At the r²SCAN on r²SCAN+rVV10 geometries level, a surface O atom (bonded to 2 Hf, and to Ta of the adsorbate; 1.2 Å below the adsorbate-free surface's top heavy atom) beside the adsorbed product of the step O-H* + Ta(NMe2)5 → O-Ta(NMe2)4* + HNMe2 on amorphous HfO2 with 6.7 OH per nm² (coverage 0.84 per nm²) (remark: one small patch, and a learned potential made the glass; the product may have lower forms) shows a ground-state q_Bader(O) of -1.29 e and a Bader charge on core-ionised O, counting the hole's positive charge of -0.79 e.